How well do first-principles methods describe TcBe22 (Fd-3m)?

### Band gap
| source | value | notes |
|---|---|---|
| experiment | 0 eV | cubic, a metal, no gap |
| DFT (r2SCAN) | 0.00 eV | calculated |